* tetragonal Rb2KScF6, (001) slab, top layer half a plane of Rb, then F, from the bulk band edges: r²SCAN E_vac − E_VBM 6.84 eV
* CrNbF6 (I4/mmm), (001) surface, ending in F over CrNbF4, from the bulk band edges: r2SCAN+U E_vac − E_VBM 5.04 eV
* α-Y2TiO5, (001) slab, top layer O, then Y, from the bulk band edges: r²SCAN E_vac − E_VBM 6.10 eV
* Cu2Te2O5Cl2 (P-4), (100) slab, top layer half a plane of O, then Cl, from the bulk band edges: HSE E_vac − E_VBM 8.17 eV
* SrAlSiH (P3m1), (11-20) slab, top layer SrAlSiH, then SrAlSiH, from the bulk band edges: HSE E_vac − E_VBM 4.28 eV
* KLi2BO3 (Pnma), (010) slab, top layer Li, then O, from the bulk band edges: r²SCAN E_vac − E_VBM 5.05 eV
* Cu6Zn3Sn3Se4S8 (Cm), (010) surface, ending in Cu2S2 (out of Cu6S6) over Zn3Sn3Se4S2, from the bulk band edges: HSE E_vac − E_VBM 5.65 eV
* Rb2Zn3S4 (Ibam), (001) surface, ending in half a plane of Rb over 2 S, from the bulk band edges: r²SCAN E_vac − E_VBM 2.78 eV